Simulation summary

According to DFT-PBEsol, monoclinic CsKAg4Cl4IBr [Pm] has a G_VRH of 3.35 GPa, a Young's modulus (Voigt–Reuss–Hill average) of 9.05 GPa, a maximum zone-centre phonon frequency ω_max of the modelled cell of 223.2 cm^-1, a Poisson's ratio νH in the Hill approximation of 0.350, a longitudinal sound velocity vl (polycrystalline) of 1.826 km/s and an aggregate shear-wave velocity VS of 0.877 km/s.
At the SevenNet-l3i5 (machine-learned potential) level, orthorhombic RuIr3O8 [Cmmm] shows a G_VRH of 76.44 GPa, a Young's modulus (Voigt–Reuss–Hill average) of 208.5 GPa, a Poisson's ratio νH in the Hill approximation of 0.364, a longitudinal sound velocity vl (polycrystalline) of 5.927 km/s, an aggregate shear-wave velocity VS of 2.740 km/s and a Debye temperature (elastic) of 413.8 K.
At the PET-MAD-S 1.6 (machine-learned potential) level, orthorhombic Pd3Cu3In2 [Pmm2] shows a G_VRH of 40.62 GPa, a Young's modulus (Voigt–Reuss–Hill average) of 109.9 GPa and a Poisson's ratio νH in the Hill approximation of 0.353.
According to PET-OMAD-S (machine-learned potential), monoclinic Al5InGa2N8 [Cm] has a G_VRH of 98.39 GPa, a Young's modulus (Voigt–Reuss–Hill average) of 250.4 GPa, a maximum zone-centre phonon frequency ω_max of the modelled cell of 715.8 cm^-1 and a formation energy referenced to the Pm phases of In3GaN4 and Al3GaN4 of 23.12 meV/atom.
At the SevenNet-l3i5 (machine-learned potential) level, monoclinic ordered CuHf0.5Zr1.5 [Cm] (remark: doubtful: it relaxed to a cell whose proportions differ from the given one's by over 8%) shows a G_VRH of 16.57 GPa, a Young's modulus (Voigt–Reuss–Hill average) of 46.84 GPa, a maximum zone-centre phonon frequency ω_max of the modelled cell of 184.7 cm^-1 and a formation energy referenced to the C2/m phases of CuZr2 and CuHf2 of 3.458 meV/atom.
At the SevenNet-l3i5 (machine-learned potential) level, orthorhombic Fe3CoPdNi [Amm2] shows a G_VRH of 58.30 GPa and a Young's modulus (Voigt–Reuss–Hill average) of 157.8 GPa.
At the SevenNet-0 (machine-learned potential) level, orthorhombic ordered WSi1.5Ge0.5 [Amm2] shows a G_VRH of 57.33 GPa, a Young's modulus (Voigt–Reuss–Hill average) of 156.4 GPa, a Poisson's ratio νH in the Hill approximation of 0.364, a longitudinal sound velocity vl (polycrystalline) of 5.110 km/s, an aggregate shear-wave velocity VS of 2.362 km/s and a Debye temperature (elastic) of 327.7 K.
At the PET-MAD-S 1.6 (machine-learned potential) level, orthorhombic ordered Hf0.5Ti0.5Ge [Amm2] shows a G_VRH of 38.45 GPa, a Young's modulus (Voigt–Reuss–Hill average) of 104.1 GPa, a Poisson's ratio νH in the Hill approximation of 0.354, a longitudinal sound velocity vl (polycrystalline) of 4.346 km/s, an aggregate shear-wave velocity VS of 2.066 km/s and a Debye temperature (elastic) of 268.4 K.